formula  system  theory  remark  adsorbed-product state energy with respect to the isolated reactants [eV]  ΔEr for non-interacting reactants going to non-interacting products [eV]
bare Ru(0001)  reaction [C6H17N2Si]* + Ru(acac)2(CO)2 → [C6H17N2Si]Ru(acac)2(CO)* + CO (Ru(acac)2(CO)2 = bis(acetylacetonato)dicarbonylruthenium) at a full inhibitor layer of bis(dimethylamino)dimethylsilane (bound by SiMe2(NMe2)2 → SiC6H17N2* + ½ H2; 1.9 per nm²), 1.57 nm² cell  rev-vdW-DF2//r2SCAN+rVV10  not checked against measurements  0.56  0.81